{"compound": "ordered Ga₀.₂Al₀.₈N", "space_group": "No. 71", "system": "uniaxial [010] strain of -3%", "method": "DFT-PBEsol", "mean atomic volume [A^3/atom]": 8}
{"compound": "HgIn₄As₄S", "space_group": "No. 160", "method": "hybrid DFT (HSE06)", "mean atomic volume [A^3/atom]": 28}
{"compound": "Cs2AuAs", "space_group": "Cmcm", "system": "at 2 GPa", "method": "rSCAN", "mean atomic volume [A^3/atom]": 34}
{"compound": "Fe₃Pt₆MnNi₂", "space_group": "No. 12", "method": "MACE-MPA-0 (machine-learned potential)", "remark": "not the ground state", "mean atomic volume [A^3/atom]": 14}